Calculated properties

Crystal, System, Method, Remark, d(C–H) [Å], d(C–N) [Å], Vertical position with respect to the top non-H surface atom prior to adsorption [Å]
(101) surface of α-cristobalite SiO₂ with a single-silanol density of 4.9 nm⁻², "C atom (in C4H11NSi; bonded to 3 H and N) of the adsorbed product of the step O-SiMe2(NMe2)* + H → O-SiMe2(NMeCH2)* + H2 (earlier: SiMe2(NMe2)2 binds at O-H and loses NMe2 as HNMe2), θ = 0.61 nm⁻²", r2SCAN+rVV10, the product may have lower forms, 1.09, 1.47, 1.7